crystal	system	functional	remark	lattice thermal conductivity (LTC) with 1 × 10^21 defects/cm^3 at room temperature [W/m·K]
β-SiC	carbon-site manganese, charge state +2, 3 unpaired electrons, off-site Mn resembling a vacancy-interstitial pair, free-carrier scattering neglected	PBEsol (partly with r²SCAN force constants) + T-matrix and Boltzmann transport	the same calculation in r2SCAN missed its lab check on dopants that give free carriers; the defect's scattering is probably a little low; leaves out scattering by the defect's spin or reorientation; may not be converged in the phonon mesh; rough, as it's largely extrapolated to long waves; from a small supercell, whose images affect the defect strongly	55.5